* (SF<sub>3</sub>)(BF<sub>4</sub>) (Pnma, #62), element: S: BSE on r²SCAN depth of the S K edge's first peak under the conduction band by the Bethe-Salpeter equation 7.5 eV, linear dichroism of the S K edge 2.04 Mb